{"formula": "Zn₂HfTiN₄", "sg": "Pm, monoclinic", "xc": "r2SCAN meta-GGA", "total magnetic moment per atom [μB/atom]": 0.00}